Computed values

We ran MS-PBEl on orthorhombic TaPd3 (001) (No. 59) (4.8 Å thin film) and found that its work function is 4.8 eV.
When a neutral cadmium-on-zirconium antisite defect in cubic CdZrF6 (No. 225) (32 atoms per supercell, pure elements as reference) is calculated with PBEsol, the formation energy is 13.6 eV.